Calculated properties

We ran r²SCAN+rVV10//rev-vdW-DF2 on the reaction CH3CHCH2* → CH2CHCH2* + H* on Ir(211) (remark: not checked against measurements) and found that its ΔE_rxn (species adsorbed separately) is -0.98 eV.

We ran r²SCAN+rVV10//rev-vdW-DF2 on the reaction Mo(C6H6)2* → Mo(C6H6)* + C6H6* on Mo(110) (remark: this method puts whole depositions too far uphill) and found that its ΔE_rxn (species adsorbed separately) is -3.64 eV.

When the reaction Te (adatom) + Ge (top layer) → Te (top layer) + Ge (adatom) (an adatom's exchange into the top layer) on clean Ge-terminated Si(001)-(2×1) (A = 2.36 nm² per surface cell) is calculated with HSE06-D3(BJ)//r²SCAN+rVV10 (remark: not checked against measurements), the reaction energy ΔE is -0.33 eV.

When the reaction O-H* + Ru(EtCp)2 → O-Ru(EtCp)* + EtCpH (Ru(EtCp)2 = bis(ethylcyclopentadienyl)ruthenium) at a full inhibitor layer of butanoic acid (bound by nPrCOOH + OH* → C4H7O2* + H2O; 3.4 per nm²) on OH-terminated amorphous SiO₂ (4.1 OH nm⁻²) (A = 1.45 nm² per cell) is calculated with optB88-vdW//r²SCAN+rVV10 (remark: not checked against measurements; one patch of a glass that a learned potential made; the slab has a lower form), the ΔE, separated reactants → adsorbed products is 1.33 eV and the energy of the separated products relative to the separated reactants is 1.88 eV.

When the reaction Si-H + H2S → Si-SH + H2 of one molecule with one Si-H bond in hydrogenated amorphous silicon nitride (SiN:H) with 20% H (modelled as Si44N62H26) (at one 1.48 Å bond picked for a low transition state, with the attacked Si bonded to 1 H and 3 N, and the leaving H to 1 Si) is calculated with rev-vdW-DF2 on r²SCAN+rVV10 geometries (remark: the same calculation in r2SCAN+rVV10 missed its lab check on reaction energies; the glass is a bond-switching model; other bonds change too), the energy of reaction (referenced to the free gas and pristine glass, with the byproduct desorbed to the gas phase, negative when favorable) is -0.50 eV.

We ran r²SCAN+rVV10 on the reaction MoCp2H2 → MoH(C5H5)2* + H* (MoCp2H2 = bis(cyclopentadienyl)dihydridomolybdenum) on Cu₂O(100) with 5.6 bridging OH/nm² (model of native copper oxide) (A = 1.43 nm² per cell) (remark: not checked against measurements) and found that its reaction energy with the products still adsorbed and the surface annealed, referenced to the separated reactants is -0.92 eV.

When H transfer from adsorbed CH₃CH₂C to the Ni/Si-terminated NiSi(010) surface (unit cell with b < a < c) to give CH₃CHC* and H* is calculated with RPBE//rev-vdW-DF2 (remark: not checked against measurements), the ΔE_rxn (species adsorbed separately) is -0.04 eV.

When dissociation of adsorbed CH₃C(CH)CH₃ into CH₃C(C)CH₃* and H* on Al-terminated Al₃Ti(110) is calculated with r²SCAN+rVV10//rev-vdW-DF2 (remark: not checked against measurements), the ΔE_rxn (species adsorbed separately) is 0.23 eV.

When CH₃CH₂CHC* dissociation to CH₃CHCHC* + H* on the TiN(100) surface exposing both N and Ti is calculated with RPBE//rev-vdW-DF2 (remark: not checked against measurements), the ΔE_rxn (species adsorbed separately) is 1.13 eV.

When the reaction Ru(C6H6)(chd·H)* + H2 → Ru(chd·H)(H2)* + C6H6 (with the co-reactant's H-H bond parted) on amorphous Si3N4 with 4.3 NH2 and 4.3 NH per nm², carrying the product of N-H* + Ru(C6H6)(chd) → N-Ru(C6H6)(chd·H)* (1.16 nm² cell) is calculated with HSE06-D3(BJ)//r²SCAN+rVV10 (remark: not checked against measurements; its edge-sharing tetrahedra may be unusually reactive; one patch of a glass that a learned potential made; the precursor's own reaction is doubtful; the slab has a lower form), the ΔE, separated reactants → adsorbed products is -0.49 eV, the energy of the separated products relative to the separated reactants is 0.52 eV and the product desorption energy is 1.01 eV.

When the reaction Si2H6* + I* → SiH3SiH2* + HI* on Si-terminated tetragonal MoSi2(112) is calculated with r²SCAN+rVV10//rev-vdW-DF2 (remark: not checked against measurements), the ΔE_rxn (species adsorbed separately) is 0.66 eV.

When Hf(NH₃)* dissociation to Hf(NH₂)* + H* on the HfN(100) surface exposing both Hf and N is calculated with RPBE//rev-vdW-DF2 (remark: this method puts whole depositions too far uphill; the program warned about an electronic state), the ΔE_rxn (species adsorbed separately) is -1.24 eV.

We ran HSE06-D3(BJ)//r²SCAN+rVV10 with a ωB97M-V cluster correction on the reaction H* + H* → H2(g) (recombinative desorption) with one atom from each of two neighbouring top atoms that aren't dimerised (GeH-H and GeH-H) on H-terminated Si(001)-(2×1) (A = 2.36 nm² per surface cell) (remark: not checked against measurements) and found that its reaction energy to the separated products is -0.02 eV, its energy of reaction to the adsorbed products (desorption not included) is -0.04 eV and its E_des of the gaseous product is 0.03 eV.

We ran rev-vdW-DF2//r²SCAN+rVV10 on the reaction MoCl5 → MoCl4* + Cl* at a full inhibitor layer of (dimethylamino)trimethylsilane (bound by SiMe3(NMe2) → SiC5H14N* + ½ H2; 1.8 per nm²), less one molecule per cell, on bare Pt(111) (1.67 nm² cell) (remark: not checked against measurements) and found that its ΔE, separated reactants → adsorbed products is -2.98 eV.

We ran rev-vdW-DF2//r²SCAN+rVV10 on the reaction [CH3S]* + Hf(NMe2)4 → NMe2* + [CH3S]Hf(NMe2)3 (Hf(NMe2)4 = tetrakis(dimethylamido)hafnium) at a full inhibitor layer of methanethiol (bound by MeSH + OH* → CH3S* + H2O; 3.3 per nm²), less one molecule per cell, on OH-terminated amorphous HfO₂ (6.7 OH nm⁻²) (A = 1.19 nm² per cell) (remark: not checked against measurements; one patch of a glass that a learned potential made) and found that its energy of the separated products relative to the separated reactants is 0.22 eV.

We ran RPBE//rev-vdW-DF2 on the dissociation of adsorbed CH₃CO into adsorbed CH₂CO and H on Rh(111) (remark: not checked against measurements) and found that its ΔE_rxn (species adsorbed separately) is 0.43 eV.

When the reaction N2H4* + O* → NH2NH* + OH* on Ru(10-15) is calculated with RPBE//rev-vdW-DF2 (remark: not checked against measurements), the ΔE_rxn (species adsorbed separately) is -0.07 eV.

We ran rev-vdW-DF2 on SiH₃F* dissociation to SiH₃* + F* over the Ru/Si-terminated CsCl-type RuSi(110) slab (remark: not checked against measurements) and found that its ΔE_rxn (species adsorbed separately) is 0.62 eV.

When CH₂NH₂(ads) → CH₂(ads) + NH₂(ads) on C49-TiSi₂(021) (Si termination, a < c < b) is calculated with r²SCAN+rVV10//rev-vdW-DF2 (remark: not checked against measurements), the ΔE_rxn (species adsorbed separately) is -0.91 eV.

We ran rev-vdW-DF2//r²SCAN+rVV10 on the reaction Hf(MeCp)2Me(OMe) → Hf(MeCp)2(OMe)* + Me* (Hf(MeCp)2Me(OMe) = methoxo(methyl)bis(methylcyclopentadienyl)hafnium) at a full inhibitor layer of 3-hexyne (bound by hexyne → C6H9* + ½ H2; 3.4 per nm²), less one molecule per cell, on bare (110) face of tungsten (A = 1.48 nm² per cell) (remark: not checked against measurements) and found that its ΔE, separated reactants → adsorbed products is 0.66 eV.

When the reaction Si-O + H2O → Si-OH + H-O of one molecule with one Si-O bond in F-doped silicon oxide (SiOF) with 7 at.% F (amorphous Si₃₆F₈O₆₈ model) (representative scissile bond of 1.62 Å, attacked Si center 4-fold coordinated by O, departing O 2-fold by Si with a bond angle of 150°) is calculated with r²SCAN on r²SCAN+rVV10 geometries (remark: the same calculation in r2SCAN+rVV10 missed its lab check on reaction energies; the glass is a bond-switching model), the reaction energy relative to the gas-phase molecule and the pristine glass (negative = exothermic) is 0.49 eV.

When the reaction O-H* + Ru(cymene)(chd) → O-Ru(chd)(cymene·H)* (Ru(cymene)(chd) = (1,3-cyclohexadiene)(p-cymene)ruthenium) on amorphous WO₃ with an OH density of 4.1 nm⁻², as a model of native W oxide (A = 1.46 nm² per cell) is calculated with r²SCAN+rVV10 (remark: not checked against measurements; one patch of a glass that a learned potential made), the ΔE, separated reactants → adsorbed products is -1.34 eV.

When dissociation of adsorbed CH₃C(CH₂)NH₂ into CH₂C(CH₂)NH₂* and H* on Si-terminated NiSi₂(111) is calculated with optB88-vdW//rev-vdW-DF2 (remark: not checked against measurements), the ΔE_rxn (species adsorbed separately) is -0.29 eV.

We ran RPBE//rev-vdW-DF2 on the dissociation of adsorbed BI₃ into adsorbed BI₂ and I on Cu(111) (remark: not checked against measurements) and found that its ΔE_rxn (species adsorbed separately) is -0.55 eV.

When the reaction Si-O + H2O → Si-OH + H-O of one molecule with one Si-O bond in amorphous phase of Zn₂SiO₄ (for one 1.6 Å Si–O bond chosen for a low-energy transition state, attacked Si bonded to 4 O, leaving O bonded to 1 Si and 1 Zn with a bond angle of 109°) is calculated with r²SCAN on r²SCAN+rVV10 geometries (remark: the same calculation in r2SCAN+rVV10 missed its lab check on reaction energies; a learned potential made the glass; other bonds change too; the search is unsure in glasses with a metal), the reaction energy relative to the gas-phase molecule and the pristine glass (negative = exothermic) is -0.53 eV.

When CH₃CCCCH₃* dissociation to CH₃CC* + CH₃C* on RuAl(100)-Al is calculated with r²SCAN+rVV10//rev-vdW-DF2 (remark: not checked against measurements), the ΔE_rxn (species adsorbed separately) is 1.19 eV.

When the reaction HCl* + O* → OH* + Cl* on Al/Co-terminated CoAl(110) is calculated with rev-vdW-DF2 (remark: not checked against measurements), the ΔE_rxn (species adsorbed separately) is -1.38 eV.

When the reaction O-H* + MoOCl4 → O-MoOCl3* + HCl on amorphous MoO₃ with 4.1 OH/nm² (model of the native oxide on Mo) (A = 1.46 nm² per cell) is calculated with HSE06-D3(BJ)//r²SCAN+rVV10 (remark: not checked against measurements; one patch of a glass that a learned potential made), the energy of the separated products relative to the separated reactants is -0.37 eV.

When the reaction O-H* + O-AlCl2* → (O)2AlCl* + HCl (later ligand exchange; following O-H* + AlCl3 → O-AlCl2* + HCl; the grafted Al is bonded to one O and two OH of the surface) on α-phase Al₂O₃(0001) surface after hydroxylation, with an areal density of bridging OH of 15.3 nm⁻² (A = 1.37 nm² per surface cell) is calculated with rev-vdW-DF2//r²SCAN+rVV10 (remark: not checked against measurements), the reaction energy to the separated products is 0.79 eV, the ΔE_r at the best site identified, products at infinite separation is 0.71 eV, the energy of reaction to the adsorbed products (desorption not included) is 0.38 eV and the E_des of the gaseous product is 0.41 eV.

We ran rev-vdW-DF2 on CH₂CCH₂* → CH₂CCH* + H* on the Mo/N-terminated β-Mo₂N(001) surface (remark: not checked against measurements) and found that its ΔE_rxn (species adsorbed separately) is 0.00 eV.

When CH₃CCHCCH₃* dissociation to CH₃CCHCCH₂* + H* on the CoSi(100) surface exposing both Co and Si is calculated with RPBE//rev-vdW-DF2 (remark: not checked against measurements), the ΔE_rxn (species adsorbed separately) is -0.11 eV.

We ran RPBE//rev-vdW-DF2 on the reaction CHCHCH2O* + O* → CCHCH2O* + OH* on Co(0001) (remark: not checked against measurements) and found that its ΔE_rxn (species adsorbed separately) is 0.02 eV.